Calculated properties

When trigonal CaZn2P2 (P-3m1, trigonal) is calculated with DFT-PBEsol, the ΔHf is -0.7 eV per atom.